First-principles data

HfV3O8 [C2/m, monoclinic] by SCAN → D(E) averaged from about 0.4 eV below to about 0.4 eV above EF 0.345 states/eV per atom, electron spin polarization in an energy window around EF 99.68 %, largest on-site spin moment 1.120 μB
Cs5RbI6 [P2/m, monoclinic] by AM05 (remark: doubtful) → hole eff. mass (directional harmonic avg.) 1.054 m₀
BeCdSi2P4 [I-4, tetragonal], at 4 GPa by LAK → hole eff. mass (directional harmonic avg.) 0.343 m₀
Hg4SSe3 [P3m1] by r2SCAN → lowest ω_opt(Γ) (< 0 if imaginary) 18.04 cm⁻¹
Hg4Zn4S5Se3 [Cm, monoclinic] by PBEsol (remark: doubtful: the gap is so narrow that the bands may be inverted) → conduction-band effective mass 0.04 m₀
NaMn2InTe4 [I-42m, tetragonal], +4.5% uniaxial strain along [110] by PBE (remark: doubtful) → hole eff. mass (directional harmonic avg.) 1.433 m₀
SnSi5 [P3m1, trigonal] by PBEsol → ΔEf 0.10 eV per atom
InAlO3 [P63/mmc, hexagonal], +1% biaxial strain in the (0001) plane, other dimensions held by PBEsol → mean nearest-neighbour distance 1.951 Å, smallest first-neighbour distance of indium 2.188 Å, longest In bond length in the first coordination shell 2.188 Å
Ba2TiSnO6 [Amm2, orthorhombic], +2.4% uniaxial strain along [100], other dimensions held by optB88-vdW → calculated smallest direct gap 1.858 eV
K2NaBiF6 [P4/mmm, tetragonal], at 6 GPa by PBEsol → calculated energy gap 3.08 eV
BaSrZrSnO6 [F-43m, cubic] by HSE06@PBE → calculated smallest direct gap 6.123 eV
ZnP2O6 [Cc], +1% uniaxial strain along [010], other dimensions held by PBEsol → calculated smallest direct gap 4.818 eV
LaZn2 [Imma], -0.8% biaxial strain in the (001) plane by PET-OMAD-S (machine-learned potential) (remark: doubtful: it relaxed to a cell whose proportions differ from the given one's by over 8%) → strain energy 0.940 meV atom⁻¹, ⟨σ∥⟩ (tension positive) -0.944 GPa
K5Sr2P3 [Fmmm] by MACE-MPA-0 (machine-learned potential) → ΔEf -0.49 eV per atom
WNbMo2 [C2/m, monoclinic] by PBE → D(E) averaged from about 0.2 eV below to about 0.2 eV above EF 0.453 states/eV per atom, average Fermi velocity 7.439 10⁵ m/s
YAlO3 [R-3c], +1% uniaxial strain along [0001] by PBE → calculated smallest direct gap 5.137 eV